{"compound": "PtSnTe", "space_group": "Pca2_1", "method": "r²SCAN", "electrons per atom (filled shells, Pt 5d)": 9.0, "band centre from the valence band top (filled shells, Pt 5d) [eV]": -3.63, "electrons per atom (filled shells, Sn 5s)": 1.5, "band centre from the valence band top (filled shells, Sn 5s) [eV]": -7.20, "electrons per atom (filled shells, Sn 5p)": 2.4, "band centre from the valence band top (filled shells, Sn 5p) [eV]": -3.28}
{"compound": "Cs3Ca2Br7", "space_group": "I4/mmm", "method": "r²SCAN", "r2SCAN gap without the coupling [eV]": 5.16}
{"compound": "Sr3Ca", "space_group": "I4/mmm", "method": "r²SCAN", "site moments (Ca) [μB]": 0.06}
{"compound": "Ba3PdAu", "space_group": "C2/m", "method": "r²SCAN", "nearest neighbours (Ba–Pd) [Å]": 3.24, "nearest neighbours (Ba–Au) [Å]": 3.36}
{"compound": "Cs2SrYbSb2", "space_group": "P-4m2", "method": "r²SCAN+rVV10", "volume [Å³ per atom]": 44.4}
{"compound": "Ce2RuAl", "space_group": "P6_3cm", "method": "r²SCAN", "site moments (Ru) [μB]": -0.08}
{"compound": "PuBr3F", "space_group": "P1", "method": "r²SCAN+rVV10", "nearest neighbours (Pu–F) [Å]": 2.01, "nearest neighbours (Pu–Br) [Å]": 2.65}
{"compound": "Hf4Ni3Pt", "space_group": "Pmm2", "method": "r²SCAN", "electrons per atom (filled shells, Hf 5d)": 3.1, "band centre from the Fermi level (filled shells, Hf 5d) [eV]": -2.55, "electrons per atom (filled shells, Ni 3d)": 8.8, "band centre from the Fermi level (filled shells, Ni 3d) [eV]": -2.39, "electrons per atom (filled shells, Pt 5d)": 8.8, "band centre from the Fermi level (filled shells, Pt 5d) [eV]": -4.57}